Calculated properties

hexagonal La2O3(0001) hydroxylated to 10.0 OH groups/nm², surface O atom (bonded to 6 La; 3.2 Å below the surface's top heavy atom; one of 2 alike); PBEsol ΔSCF on r²SCAN+rVV10 geometries (remark: its lab check passed, but had no case like this; one of several forms of this termination; the surface is metastable, as it has a lower form; the substrate's O line converged slowly; a little less sure, as it converged slowly); ΔE_B(O 1s) relative to the substrate line: -0.25 eV
amorphous In-Zn mixed oxide with a molar In-to-Zn ratio of 1:3, O atom (of a hydroxyl; neighbours Zn at 1.93 Å (which has 4 O), Zn at 2.06 Å (3 O), In at 2.34 Å (6 O); H at 0.983 Å; 0.98 Å from the defect) at interstitial H (charge -1; as a hydroxyl; nearest metals Zn at 2.2 Å, Zn at 2.4 Å, Zn at 2.4 Å, In at 2.6 Å and Zn at 2.7 Å); HSE06 ΔSCF on r²SCAN geometries (remark: a learned potential made the glass; it may ionize in a larger cell; metals trap two of the electrons, and in HSE06 such forms are almost never as stable as charge +1; includes a lasting rearrangement of the glass; without the cell's charged background, about 0.2 eV higher per unit of positive charge); O 1s chemical shift in binding energy, referenced to the average of all O sites in the defect-free film: 1.68 eV
InGaZnO4 with an amorphous structure, O atom (neighbours Ga at 1.81 Å (which has 4 O), In at 2.06 Å (6 O), In at 2.10 Å (5 O)), defect-free, melt-quenched sample 8; LAK ΔSCF on r²SCAN geometries (remark: not checked against measurements; a learned potential made the glass); O 1s chemical shift in binding energy, referenced to the average of all O sites in the defect-free film: -0.27 eV
α-gallium nitride, Ge–O complex (Ge_{Ga}–O_{N}), charge 0, atom: O with 3 Ga at 1.88 to 1.89 Å, part of the defect; PBEsol ΔSCF on r²SCAN geometries (remark: such values missed their lab check); O 1s core-level binding energy shift relative to substitutional O on the N site in charge state +1: -1.82 eV
amorphous indium gallium zinc oxide with an atomic ratio of In:Ga:Zn = 5:1:6, O atom (neighbours Ga at 1.82 Å (which has 4 O), Zn at 1.90 Å (4 O), In at 2.16 Å (5 O); 2.71 Å from the defect) at interstitial H (charge -1; as H on metal; nearest metals Zn at 1.7 Å, Zn at 1.7 Å, Ga at 2.8 Å, Zn at 3.0 Å and In at 3.1 Å); HSE06 ΔSCF on r²SCAN geometries (remark: not checked against measurements; a learned potential made the glass; usually not the lowest form at this charge; without the cell's charged background, about 0.2 eV higher per unit of positive charge); O 1s chemical shift in binding energy, referenced to the average of all O sites in the defect-free film: -0.25 eV
hydrogen-passivated Si(100)-2×1 surface with a single H on every dimer atom, O atom (in O3Ru; bonded to Ru, and to Si of the surface) of reacted RuO4 (split into O2Ru (on Si) and 2 × O (on Si)), surface coverage 0.85 nm⁻²; HSE06 ΔSCF on r²SCAN+rVV10 geometries (remark: not checked against measurements; other products may be lower); O 1s core-level shift (CLS) from the line of O bound to Ru in gas-phase RuO4: -5.07 eV
amorphous HfO2/monolayer WSe2 stack, O atom (bonded to 1 H at 0.97 Å and 1 Hf at 1.92 Å with an angle of 131°; 1.2 Å into the amorphous HfO2 from the interface) in a stack; PBEsol ΔSCF on HSE06+D3(BJ) geometries (remark: atoms' shifts narrowly missed their lab check; one small model of the interface); O 1s core-electron binding energy shift (ΔCEBE), with the a-HfO2 interior average set to zero: -0.20 eV; initial-state (IS) term of the O 1s core-level shift (CLS) with the mean line inside the amorphous HfO2 taken as zero: -0.76 eV; screening contribution to the O 1s binding energy shift relative to the average in the amorphous HfO2 interior: 0.56 eV
bare Ir(111), O atom (in C4MoO4; bonded to C; O-C 1.14 Å; one of 2 alike) of reacted Mo(CO)6 (split into C4MoO4 (on Ir) and 2 × CO (on Ir)), coverage 0.98 per nm²; RPBE ΔSCF on r²SCAN+rVV10 geometries (remark: not checked against measurements; other products may be lower); core-level shift (CLS) of O 1s, after addition of the surface's pre-adsorption work function, with respect to O bound to C in the free hexacarbonylmolybdenum(0) molecule: -2.28 eV
amorphous Al2O3 between TiN(001) electrodes with 5.2 more O per nm², O atom (bonded to 1 Ti at 1.80 Å and 2 Al at 1.88 to 1.96 Å; 1.9 Å into the amorphous Al2O3 from the electrode's outer plane) in a stack; PBEsol ΔSCF on r²SCAN geometries (remark: atoms' shifts narrowly missed their lab check; one small model of the interface; the stack has a lower, rebuilt form; the shift's zero is unsure by a few tenths of an eV); O 1s core-level shift with respect to the mean binding energy in a-Al2O3 3–5.5 Å from the metal: -0.75 eV; initial-state O 1s binding-energy shift, referenced to the average in the a-Al2O3 at 3–5.5 Å from the metal: 0.45 eV; final-state (relaxation) component of the O 1s chemical shift referenced to the mean peak position in amorphous Al2O3 at 3 to 5.5 Å from the metal: -1.20 eV
Ru(0001), with a quarter layer of O in hcp hollows (2×2), O atom (bonded to H and C; donating an H bond to O) of intact adsorbed acetic acid, coverage 0.99 per nm²; RPBE ΔSCF on r²SCAN+rVV10 geometries (remark: not checked against measurements); binding-energy shift ΔE_b of the O 1s photoemission peak after adding the work function of the surface without adsorbates, taking O attached to H and C in gas-phase AcOH as zero: -1.78 eV
bare (0001) surface of α-Al2O3, O atom (bonded to C, and to Al of the surface) of intact adsorbed CF3COOH, surface coverage 0.73 nm⁻²; PBEsol ΔSCF on r²SCAN+rVV10 geometries (remark: not checked against measurements; at best metastable, as a reacted form is lower; a bond of the surface opens); O 1s core-level shift (CLS) from the line of O bound to C in gas-phase CF3COOH: -2.86 eV
quartz (silica) (space group P3_221), C–Zr complex (C_{O}–Zr_{Si}), charge +2, atom: O with 1 C at 1.27 Å and 1 Si at 1.73 Å, 1.3 Å from the defect; r²SCAN ΔSCF (remark: such values missed their lab check); ΔE_B(O 1s) relative to the perfect crystal: 3.47 eV; O 1s initial-state CLS vs. defect-free bulk: 4.23 eV; final-state contribution to the O 1s core-level shift relative to the perfect crystal: -0.76 eV
hydroxylated monoclinic HfO2(-111) surface (2.3 terminal OH/nm², 2.3 bridging OH/nm²), O atom (bonded to N, and to Hf of the surface) of intact adsorbed N2O, surface coverage 0.76 nm⁻²; r²SCAN ΔSCF on r²SCAN+rVV10 geometries (remark: not checked against measurements; less sure, as electrons probably drifted into a level that the hole pulls down); O 1s core-level shift (CLS) from the line of O bound to N in gas-phase N2O: -1.04 eV; O 1s final-state shift (screening part only) vs. N-bonded O in N2O(g): -1.71 eV
amorphous indium gallium zinc oxide with an atomic ratio of In:Ga:Zn = 2:3:1, O atom (of a hydroxyl; neighbours Ga at 1.91 Å (which has 5 O), In at 2.16 Å (6 O); H at 0.979 Å; 0.98 Å from the defect) at interstitial H (charge +1; as a hydroxyl; nearest metals Ga at 2.4 Å, Ga at 2.7 Å, In at 2.7 Å, Zn at 2.8 Å and Ga at 2.9 Å); LAK ΔSCF on r²SCAN geometries (remark: a learned potential made the glass; without the cell's charged background, about 0.2 eV higher per unit of positive charge); O 1s chemical shift in binding energy, referenced to the average of all O sites in the defect-free film: 1.44 eV
TiN(001)/amorphous HfO2/TiN(001), O atom (bonded to 3 Hf at 2.01 to 2.27 Å; 1.7 Å from the defect's centre; 3.5 Å into the amorphous HfO2 from the electrode's outer plane) at an O vacancy (2.0 Å into the amorphous HfO2 from the electrode's outer plane) in a stack; r²SCAN ΔSCF (remark: atoms' shifts narrowly missed their lab check; one small model of the interface; the stack has a lower, rebuilt form); O 1s core-level shift relative to the same atom in the defect-free structure: 0.65 eV
HfO2/SiO2/Si(110), O atom (bonded to 2 Si at 1.61 to 1.62 Å with an angle of 120°; 2.4 Å into the amorphous SiO2 from the Si/SiO2 interface at the channel's upper face) in a stack; r²SCAN ΔSCF on HSE06 geometries (remark: atoms' shifts narrowly missed their lab check; one small model of the interface); O 1s core-level shift relative to the mean binding energy inside the amorphous SiO2 on the channel's top face: 0.10 eV
Al2O3 on (0001) Al0.25Ga0.75N, O atom (bonded to 3 Al at 1.75 to 1.83 Å; 2.4 Å from the defect's centre; 1.3 Å into the amorphous Al2O3 from the interface at the N face (000-1) of Al0.25Ga0.75N) at an O vacancy (charge 0; 2.9 Å into the amorphous Al2O3 from the interface at the N face (000-1) of Al0.25Ga0.75N) in a stack; r²SCAN ΔSCF on HSE06 geometries (remark: atoms' shifts narrowly missed their lab check; one small model of the interface; the glass has partly ordered); O 1s core-electron binding energy shift (ΔCEBE), zeroed at the interior average of the amorphous Al2O3 film without the defect: 0.60 eV
SiO2-covered Si(001) (model #3), O atom (bonded to 2 Si at 1.65 Å with an angle of 129°; 2.7 Å from the defect's centre; 1.0 Å into the Si from the interface) at a Si dangling bond (backed by three Si, a centre of the Pb family) with added OH (charge 0; 0.3 Å into the Si from the interface) in a stack; PBEsol ΔSCF on HSE06 geometries (remark: atoms' shifts narrowly missed their lab check; one small model of the interface; includes a wider rearrangement of the stack; atoms move off their sites); O 1s core-level shift relative to the same atom in the defect-free structure: 0.43 eV; O 1s core-level shift in the initial-state approximation, with respect to the same atom in the absence of the defect: 0.49 eV; O 1s chemical shift due to final-state effects, relative to the same atom in the defect-free system: -0.06 eV
amorphous indium gallium zinc oxide with an atomic ratio of In:Ga:Zn = 1:1:2, O atom (neighbours Ga at 1.82 Å (which has 4 O), Ga at 1.86 Å (4 O), Ga at 2.26 Å (6 O); 3.68 Å from the defect) at an O vacancy holding one H (charge +1; as H on metal; the missing O was bonded to 1 In and 2 Zn; nearest metals Zn at 1.8 Å, In at 2.0 Å, Zn at 2.8 Å, Zn at 2.9 Å and Zn at 3.0 Å); r²SCAN ΔSCF (remark: not checked against measurements; a learned potential made the glass; without the cell's charged background, about 0.2 eV higher per unit of positive charge); O 1s chemical shift in binding energy, referenced to the average of all O sites in the defect-free film: 0.24 eV
amorphous Ga-Zn mixed oxide with a molar Ga-to-Zn ratio of 2:1, O atom (neighbours Ga at 1.89 Å (which has 4 O), Ga at 1.91 Å (4 O), Zn at 2.11 Å (4 O), Zn at 2.20 Å (4 O)), defect-free, melt-quenched sample 2; r²SCAN ΔSCF (remark: not checked against measurements; a learned potential made the glass); O 1s chemical shift in binding energy, referenced to the average of all O sites in the defect-free film: 0.54 eV
amorphous In-Ga-Zn oxide (In:Ga:Zn = 1:3:6), O atom (neighbours Ga at 1.93 Å (which has 4 O), Zn at 1.96 Å (3 O), Zn at 1.97 Å (4 O), In at 2.25 Å (6 O); 2.26 Å from the defect) at an O vacancy (charge 0; the missing O was bonded to 2 In, 1 Ga and 1 Zn; nearest metals Zn at 1.8 Å, In at 1.8 Å, Ga at 2.3 Å, In at 2.6 Å and Zn at 3.3 Å); HSE06 ΔSCF on r²SCAN geometries (remark: not checked against measurements; a learned potential made the glass; it may ionize in a larger cell); O 1s chemical shift in binding energy, referenced to the average of all O sites in the defect-free film: -0.17 eV
amorphous indium gallium zinc oxide with an atomic ratio of In:Ga:Zn = 5:1:3, O atom (neighbours Ga at 1.84 Å (which has 4 O), Ga at 1.91 Å (3 O), In at 2.16 Å (6 O); 3.09 Å from the defect) at an O vacancy (charge 0; the missing O was bonded to 2 In, 1 Ga and 1 Zn; nearest metals Ga at 1.7 Å, Zn at 1.7 Å, In at 2.5 Å, In at 3.0 Å and Ga at 3.5 Å); r²SCAN ΔSCF (remark: not checked against measurements; a learned potential made the glass); O 1s chemical shift in binding energy, referenced to the average of all O sites in the defect-free film: -0.22 eV
clean TiN(100), O atom (bonded to C, and to Ti of the surface; one of 2 alike) of intact adsorbed CO2, surface coverage 0.86 nm⁻²; RPBE ΔSCF on r²SCAN+rVV10 geometries (remark: not checked against measurements); chemical shift of the oxygen 1s binding energy relative to oxygen bonded to carbon in CO2 vapour, corrected by adding the work function of the adsorbate-free surface: -7.27 eV
m-ZrO2(010) with TiN(001) top and bottom electrodes and 5.5 additional O atoms per nm², O atom (bonded to 1 Ti at 1.77 Å and 1 Zr at 1.99 Å with an angle of 143°; 3.9 Å from the defect's centre; 1.8 Å into the monoclinic ZrO2(010) from the electrode's outer plane) at Al on Zr's site (3.4 Å into the monoclinic ZrO2(010) from the electrode's outer plane) in a stack; PBEsol ΔSCF on r²SCAN geometries (remark: atoms' shifts narrowly missed their lab check; one small model of the interface; includes a wider rearrangement of the stack; atoms move off their sites; the shift's zero is unsure by a few tenths of an eV); O 1s core-level binding-energy shift ΔE_B from the mean peak position 3 to 5.5 Å from the metal in monoclinic ZrO2(010) with the defect absent: -0.88 eV; initial-state part of the O 1s XPS chemical shift, measured from the mean line position 3–5.5 Å away from the metal in (010)-oriented monoclinic ZrO2 with the defect absent: -0.38 eV; screening part of the O 1s XPS chemical shift, measured from the mean line position 3–5.5 Å away from the metal in (010)-oriented monoclinic ZrO2 with the defect absent: -0.50 eV